LiMnF₅ (I4̄, tetragonal) by r2SCAN+U → volume 11.6 Å³ per atom
TlFeCl6 (R-3) by r2SCAN+rVV10 → E_f -0.99 eV/atom
Al3PS3 (Pc) by HSE06 → calculated direct band gap 2.86 eV
CsSn₂O₃F₃ (F4̄3m, cubic) by r²SCAN → ρ 5.22 g/cc, signed distance to the hull of all other phases (positive above) 137 meV/atom, energy of cohesion 4.35 eV/atom
CaMgS2 (R-3m) by r2SCAN+rVV10 → E_f -2.06 eV/atom
Sc3B5C (Amm2) by r²SCAN → volume 9.7 Å³ per atom
Ba₆Co₆O₁₇ (Cm, monoclinic) by r2SCAN+U → ρ 5.98 g/cc, signed distance to the hull of all other phases (positive above) 44 meV/atom
Ti₂VO₆ (P4₂/mnm, tetragonal) by PBE → E_f -2.76 eV/atom